[PBEsol] WC-type molybdenum phosphide(11-20) surface, film 9.6 angstroms in thickness: mean nearest-neighbor separation = 2.407 Å, extent of the slab's atomic coordinates along the surface normal = 8.295 Å, min. internuclear distance = 2.360 Å
[r²SCAN] matlockite-type BaFCl (space group P4/nmm), O substituting for F, 25% O (remark: doubtful): highest spin moment of any atom = 0.711 μB